Computed values

Within DFT (PBEsol), HfMnIrRh(110) surface (F-43m) (film thickness 6.6 Å) is found to have a DOS within ~0.2 eV of E_F of 0.726 states/eV per atom and a largest on-site spin moment of 3.959 μ_B.
Within DFT (PBEsol), ZrHfO₄ (I4₁/a) is found to have a ΔH_f of -3.6 eV atom⁻¹.
MgCdTe₂(100) surface (Pmn2₁) (film thickness 11.4 Å) was studied in vdW-DF-cx, where its calculated band gap equals 1.9 eV.
Within DFT (PBEsol), La5Ru2Ga (Fmmm) is found to have a DOS within ~0.4 eV of E_F of 0.906 states/eV per atom.